Calculations on Ca4GeTe5 (I4/mmm) with PET-OMAD-S (machine-learned potential) yield a bulk modulus of 40 GPa.

Calculations on Mg4IrRhGe2 (P-6m2) with DFT-PBEsol yield a bulk modulus of 103 GPa.

Calculations on CsRb3S2 (P-4m2) with DFT-PBEsol yield a bulk modulus of 17 GPa.

Calculations on SrNi2Si2 (I4/mmm) with DFT-PBEsol yield a bulk modulus of 90 GPa.

With MACE-MPA-0 (machine-learned potential), we obtain for RhAu2Zn3 (P4/mmm) a bulk modulus of 129 GPa.

With PET-OMat-S (machine-learned potential), we obtain for HfPtPdZn (I-4m2) a bulk modulus of 165 GPa.

With HSE06+D3(BJ), we obtain for TiNbSe4 (P-3m1) a bulk modulus of 53 GPa.

With SevenNet-l3i5 (machine-learned potential), we obtain for LiSr2NS (P4/mmm) a bulk modulus of 51 GPa.

Calculations on Co2Ni4AlGe5 (I4/mmm) with DFT-PBEsol yield a bulk modulus of 165 GPa.

With DFT-PBEsol, we obtain for In2PtAg (P4/mmm) a bulk modulus of 112 GPa.

With PET-OMAD-S (machine-learned potential), we obtain for HfSiSe (P4/nmm) a bulk modulus of 115 GPa.

Calculations on CrFeB8 (P2/m) with DFT-PBEsol yield a bulk modulus of 288 GPa.

With DFT-HSE06, we obtain for SrAg2S2 (P-3m1) a bulk modulus of 57 GPa.

Calculations on BaSrSe2O8 (P-3m1) with DFT-PBEsol yield a bulk modulus of 48 GPa.

Calculations on CaZnGe (P4/nmm) with PET-OMAD-S (machine-learned potential) yield a bulk modulus of 58 GPa.

With PET-MAD-S 1.6 (machine-learned potential), we obtain for Ca2AsCl (P4/mmm) a bulk modulus of 44 GPa.

Calculations on Ga4SiO4 (I-4) with DFT-PBEsol yield a bulk modulus of 80 GPa.

With PET-OMAD-S (machine-learned potential), we obtain for YPd5Sn (P4/mmm) a bulk modulus of 135 GPa.

With DFT-PBEsol, we obtain for W2TaB2 (P4/mbm) a bulk modulus of 323 GPa.

Calculations on Ba2Hf3S8 (C2/m) with DFT-PBEsol yield a bulk modulus of 53 GPa.

With MACE-MPA-0 (machine-learned potential), we obtain for Sc2InSb (R-3m) a bulk modulus of 49 GPa.

With DFT-PBEsol, we obtain for BiNbO4 (I4_1/amd) a bulk modulus of 122 GPa.

With PET-OMat-S+D3(BJ) (machine-learned potential), we obtain for In2GaAlSb2As2 (P1) a bulk modulus of 53 GPa.

Calculations on Y2AuGe (Amm2) with DFT-PBEsol yield a bulk modulus of 88 GPa.